Computed values

amorphous Al2O3 with 7.2 OH per nm², reaction O-H* + MoO2Cl2 → O-MoO2Cl* + HCl at a full inhibitor layer of CF3COOH (bound by CF3COOH + OH* → C2O2F3* + H2O; 3.6 per nm²), 1.11 nm² cell
functional: r2SCAN+rVV10
remark: an unconfirmed saddle; one patch of a glass that a learned potential made; the slab has a lower form
reacting H-Cl distance at the transition state: 1.38 Å
reacting Mo-O distance at the transition state (shorter of two): 2.01 Å
longer of the two reacting Mo-O distances at the TS: 2.99 Å
reacting O-H distance at the transition state: 1.49 Å
reacting Mo-Cl distance at the transition state: 2.80 Å

amorphous TiO2 with 4.1 OH/nm², reaction O-H* + TiCl4 → O-TiCl3* + HCl at a full inhibitor layer of butanethiol (bound by BuSH + OH* → C4H9S* + H2O; 2.7 per nm²), less one molecule per cell,, 1.46 nm² cell
functional: r2SCAN+rVV10
remark: an unconfirmed saddle; one patch of a glass that a learned potential made
reacting H-Cl distance at the transition state: 1.40 Å
reacting Ti-O distance at the transition state: 1.96 Å
reacting O-H distance at the transition state: 1.47 Å
reacting Ti-Cl distance at the transition state: 3.27 Å

amorphous HfO2 with 6.7 OH/nm², reaction O-H* + MoO2Cl2 → O-MoO2Cl* + HCl at a full inhibitor layer of aniline (bound by aniline + OH* → C6H6N* + H2O; 4.2 per nm²), less one molecule per cell,, 1.19 nm² cell
functional: r2SCAN+rVV10
remark: one patch of a glass that a learned potential made
reacting H-Cl distance at the transition state: 1.44 Å
reacting Mo-O distance at the transition state: 1.89 Å
reacting O-H distance at the transition state: 1.40 Å
reacting Mo-Cl distance at the transition state: 2.72 Å

methyl-functionalized amorphous SiO2 (model of SiOCH) with 2.8 Si-CH3/nm² and 1.4 OH/nm², reaction O-H* + MoO2Cl2 → O-MoO2Cl* + HCl at a full inhibitor layer of bis(dimethylamino)dimethylsilane (bound by SiMe2(NMe2)2 + H* → SiC4H12N* + C2H7N; 0.7 per nm²), 1.45 nm² cell
functional: r2SCAN+rVV10
remark: one patch of a glass that a learned potential made; the slab may have a lower form
reacting H-Cl distance at the transition state: 1.45 Å
reacting Mo-O distance at the transition state: 2.02 Å
reacting O-H distance at the transition state: 1.32 Å
reacting Mo-Cl distance at the transition state: 2.78 Å